* SnAsTe3, P substituting for As in a sheet, 1 in 7: LDA (remark: doubtful: the cells may differ in a second way, such as a distortion that only some of them made, so their differences needn't come from the stated change) E_vac − E_F 5.18 eV
* IrIn3 (Pnma), (010) surface, 8.3 Å film: HSE06 (remark: doubtful: it includes the strain energy of another functional's geometry) surface formation energy 0.96 J/m2
* Mg₁₅Sb (No. 187), Ag substituting for Mg (site 2 of 5), substitution level 1/45: r2SCAN density of states within about 0.4 eV of the Fermi energy 0.360 states/eV per atom
* Cu₂RuY₈ (No. 12): MACE-MPA-0 (machine-learned potential) incompressibility 63 GPa
* PdAgSn2 (P-3m1), (11-20) surface, 10.4 Å film: PBEsol E_vac − E_F 4.51 eV
* Ni₂Si₃W (No. 26): optPBE-vdW E_form -0.32 eV per atom
* Zr5CN4 (Immm), neutral B interstitial, 30-atom cell: r2SCAN maximum host-atom displacement Δr_max 0.367 Å
* Al₂In₆N₅P₃ (No. 8), neutral vacancy on the In sublattice (site 6 of 6), supercell size: 32 atoms, reference: pure elements: HSE06 (remark: doubtful: it includes the strain energy of another functional's geometry) formation energy E_f 6.54 eV
* Ba₂O₉Si₃Sr (No. 166): r2SCANh calculated band gap 5.74 eV
* IrNiSi4 (R-3m), (11-20) surface, 3.9 Å film: PBEsol density of states within about 0.2 eV of the Fermi energy 0.437 states/eV per atom
* Pb₅SSe₃Te (No. 8), (0 1 0) surface plane, 8.7-Å-thick slab: HSE06 calculated E_g (direct) 1.812 eV
* Cs₃FH₂ (No. 71): HSE06 volume 30.8 Å3/atom
* MnRhSb (F-43m), In substituting for Sb, 1 in 8: PBEsol+DMFT largest long-lived d-shell local moment in the paramagnetic state 3.947 μ_B, largest equal-time local magnetic moment of any d shell 4.047 μ_B
* CdTe (No. 61): HISS+SOC calculated band gap 1.67 eV [experiment: CdTe (zincblende, F-43m): band gap = 1.49 eV (298 K, direct)]
* AlGaSe₄Tl₂ (No. 121): r2SCAN+rVV10 (remark: doubtful: the cell and its end members may not have kept one structure) excess enthalpy over a mechanical mixture of I4/mcm TlGaSe₂ and I4/mcm TlAlSe₂ 1.790 meV per atom
* Al₂FeNi (No. 123), Cu substituting for Ni, substitution level 1/8: HISS density of states within about 0.4 eV of the Fermi energy 0.203 states/eV per atom
* IrSc₆Te₂ (No. 189): rVV10 density of states within about 0.4 eV of the Fermi energy 1.060 states/eV per atom
* GeBi4Te7 (P-3m1), Sr substituting for Bi (site 2 of 2), 1 in 16: PBEsol calculated largest spacing between adjacent energy levels near the Fermi level 0.565 eV, calculated energy separation between the highest filled and lowest empty states 0.000 eV [experiment: undoped GeBi4Te7 (P-3m1): band gap = 0.22 eV (0 K)]
* H₃Pu (No. 194), Hf substituting for Pu, substitution level 1/6: GAM substitutional energy -0.16 eV
* Ru2SbAsS2 (P21): HSE06 calculated band gap 1.77 eV
* Ag₂Ir₂Ni₅Pt₇ (No. 121): r2SCAN (remark: doubtful) E_form 0.04 eV per atom
* V2Se3 (C2/m): r2SCAN+D3(BJ) density of states within about 0.2 eV of the Fermi energy 0.368 states/eV per atom
* IrRh₂ (No. 141), (0 0 1) surface plane, 17.1-Å-thick slab: optB88-vdW (remark: doubtful: it includes the strain energy of another functional's geometry) surface formation energy 3.08 J/m2
* Si₄Ta₃Zr₂ (No. 14), (0 1 0) surface plane, 6.8-Å-thick slab: r2SCAN mean NN distance 2.566 Å, z_max − z_min of the slab's atomic positions 5.588 Å, minimum interatomic distance 2.485 Å
* GeHfMo (No. 62), (0 0 1) surface plane, 8.3-Å-thick slab: HSE06 E_vac − E_F 4.40 eV
* Al₆CuLi₃Ni₂Zr₆ (No. 174): MACE-MPA-0 (machine-learned potential) E_form -0.34 eV per atom
* B₄Ti₃ (No. 12), Cd substituting for Ti (7-fold site), substitution level 1/15: r2SCAN-L density of states within about 0.4 eV of the Fermi energy 0.373 states/eV per atom
* O₃Rh₂(II), (1 0 0) surface plane, 14.5-Å-thick slab: r2SCAN surface formation energy 1.57 J/m2
* NbRuTiW (No. 47), neutral vacancy on the W sublattice, 32 atoms/cell: HSEsol density of states within about 0.4 eV of the Fermi energy 0.535 states/eV per atom
* Al₂BRh₆ (No. 225), (1 1 1) surface plane, 4.5-Å-thick slab: MACE-MPA-0 (machine-learned potential) surface formation energy 1.86 J/m2
* LaPdP (P63/mmc), Ca substituting for La, 1 in 8: r2SCAN (remark: doubtful: the k-mesh, or the interpolation on it, may be too coarse) lattice constant c 8.015 Å
* AsCaPPd₂ (No. 107), Sn substituting for As, substitution level 1/9: AM05 density of states within about 0.4 eV of the Fermi energy 0.408 states/eV per atom